Q: What does LAK on r²SCAN geometries give for an O atom (bonded to 1 In and 2 Ga; 3.58 Å from the defect) at an O vacancy (charge +2; the missing O was bonded to 2 Ga and 2 Zn; nearest metals Ga at 2.1 Å, Zn at 2.2 Å, Zn at 2.3 Å, Ga at 2.3 Å and In at 3.4 Å) in amorphous InGaZnO4 cooled from the melt at 3 K/ps (remark: such values missed their lab check; a learned potential made the glass)?
A: The quadrupole coupling C_Q of ¹⁷O is 4.85 MHz.